DFT results

With r²SCAN+rVV10, we obtain for Mo2STe2Se (Pm) an average bond length from Te to its 3 closest atoms of 2.846 Å and an average bond length from Se to its 3 closest atoms of 2.502 Å.

With PBEsol, we obtain for Bi substituting for Sn in Pd5Sn2 (C2/c) (1 in 8) a density of states within about 0.4 eV of the Fermi energy of 0.413 states/eV per atom.

Calculations on the Sc_Ti defect (14-fold site) in Ti (P6/mmm) (1 of 36 replaced) with HSE06 yield a density of states within about 0.4 eV of the Fermi energy of 0.575 states/eV per atom.

Calculations on the Zn_Si defect in CaLa2Si2 (P4/mbm) (1 of 12 replaced) with r2SCAN yield a density of states within about 0.4 eV of the Fermi energy of 0.534 states/eV per atom.

Calculations on a (100) film of BaPt2Zn4 (about 8 Å thick (on the ordered crystal's own axes), with Mg for the outermost Zn) with LDA yield an E_vac − E_F of 3.0 eV.

With HSE06+D3, we obtain for a sheet of ZrSn3S7Se (Pm) (2 layers) an electron affinity of 5.6 eV.

With LDA, we obtain for Zr2Cr3Si (P63/mmc) a density of states within about 0.4 eV of the Fermi energy of 0.913 states/eV per atom.

Calculations on the Fe_Cu defect in TaCo4Cu (F-43m) (1 of 4 replaced) with PBEsol yield a density of states within about 0.4 eV of the Fermi energy of 1.262 states/eV per atom, a near-E_F spin polarization of -46.91 %, a total magnetization of the cell of 14.27 Bohr magnetons and a maximum atom-resolved spin moment of 2.682 Bohr magnetons.

Calculations on N substituting for O (site 1 of 4) in TiI2O7 (Cmc21) (1 in 28) with DD-RSH-CAM (remark: doubtful) yield a calculated max. energy gap near E_F of 2.389 eV.

With r²SCAN+D3(BJ)-ATM, we obtain for a MgCu2Se2(11-20) slab (R-3m) (slab thickness = 11.7 Å) an ionisation energy of 4.9 eV.

Calculations on RhMn3Se8 (P-3m1) with r²SCAN+rVV10 yield an average volume per atom of 20 Å3/atom.

With PBEsol, we obtain for the Ga_Sn defect in L12 Pd3Sn (1 of 8 replaced) a substitution energy E_sub of 0.3 eV.

With optB88-vdW, we obtain for BaCaZnNSb (P21/m) (remark: doubtful: it includes the strain energy of another functional's geometry) a mixing energy relative to Ca2ZnNSb and Ba2ZnNSb in the P21/m structure of -13.03 meV/atom.

Calculations on the Cl_Br defect in a sheet of ZrS2Br2 (3.57% Cl-doped) with HISS yield a calculated max. energy gap near E_F of 2.914 eV and a calculated electronic gap between occupied and empty levels of 2.914 eV.

With r²SCAN+rVV10, we obtain for a ZrCuGa(110) slab (F-43m) (slab thickness = 6.3 Å) a density of states within about 0.2 eV of the Fermi energy of 0.760 states/eV per atom.

Calculations on Fr2NiH2F2 (Fmmm) with PBEsol yield an average volume per atom of 23 Å3/atom.

Calculations on a Rh3Ni2CuAl6(001) slab (C2/m) (slab thickness = 12.4 Å) with HSE06 yield a calculated electronic band gap of 0.0 eV.

Calculations on the (0001) surface of hexagonal LaH3O3 (P63/m) (7.6 Å film) with MS1 yield an electron affinity of 1.1 eV.

With PBEsol+U, we obtain for the (110) surface of BaCrO4 (I41/amd) (11.1 Å film) (remark: doubtful: it includes the strain energy of another functional's geometry) a γ_surf of 0.3 J m-2.

Calculations on a rhombohedral La2CoMnO6(11-20) slab (slab thickness = 5.5 Å) with HSE06 yield a total magnetic moment per atom of 0.6 μB/atom.

Calculations on Zn substituting for Sn in YRh3Sn2 (P6mm) (1 in 12) with r2SCAN yield a density of states within about 0.4 eV of the Fermi energy of 0.363 states/eV per atom.

Calculations on a FeCoPdNi(110) slab (P4mm) (slab thickness = 7.2 Å) with r2SCAN yield a density of states within about 0.2 eV of the Fermi energy of 0.726 states/eV per atom, a near-E_F spin polarization of -63.40 % and a maximum atom-resolved spin moment of 3.219 Bohr magnetons.

Calculations on the Hf_Sc defect in MgSc2Co (P4/mmm) (1 of 16 replaced) with r²SCAN+rVV10 yield a total magnetization of the cell of 9.159 Bohr magnetons and a maximum atom-resolved spin moment of 1.465 Bohr magnetons.

With HSE06, we obtain for the Se_Te^× defect in SrAl2Se2Te2 (Cccm) (28-atom supercell, elemental reference states) (remark: doubtful: it includes the strain energy of another functional's geometry) a ΔE_f of -0.7 eV.

Calculations on a VRhNiZn(110) slab (P4mm) (slab thickness = 5.7 Å) with PET-OMat-S (machine-learned potential) yield a γ_surf of 2.0 J m-2.

With r²SCAN+D3(BJ)-ATM, we obtain for Ba4Pd4LiAg3Zn4 (R3m) an E_f of -0.4 eV atom⁻¹.

With HISS, we obtain for a LaAgAl4Ge2(10-10) slab (R-3m) (slab thickness = 6.1 Å) (remark: doubtful) an E_vac − E_F of 4.0 eV.

With PBEsol, we obtain for Sr2Mg4InGa3 (P-4m2) a density of states within about 0.4 eV of the Fermi energy of 0.516 states/eV per atom.

Calculations on a freestanding sheet of HfTa2SnSe8 (P2/m) (thickness 1 layer) with r²SCAN+D3(BJ) yield a density of states within about 0.2 eV of the Fermi energy of 0.212 states/eV per atom.

With AM05, we obtain for β-LiPb (Pm-3m) a density of states within about 0.4 eV of the Fermi energy of 0.359 states/eV per atom.

With SCAN+rVV10, we obtain for CrRh2 (P63/mmc) (remark: doubtful: it includes the strain energy of another functional's geometry) an E_f of 0.0 eV atom⁻¹.

Calculations on a neutral Sc vacancy (next to 4 Au and 4 Pt) in Sc4PtAu3 (Pmmm) (32-atom cell) with r2SCAN yield a density of states within about 0.4 eV of the Fermi energy of 0.650 states/eV per atom.